Calculated properties

We ran a mean-field microkinetic model on optB88-vdW//rev-vdW-DF2 (worse than guessing on published processes) on thermal ALD of Pt on Pt(111) using PtF6 and SiH(CH3)3 (doses: 10 Pa for 2 s then 100 Pa for 10 s, with 5 s purges) (remark: this model missed its lab check; saturation is unsure, as dense layers rebuild the surface; no growth of Pt, with solid C favoured; that may be false, as this functional puts deposition too far uphill; not yet steady) and found that its net Pt loading per cycle at T = 100 °C is 0.012 atoms/nm².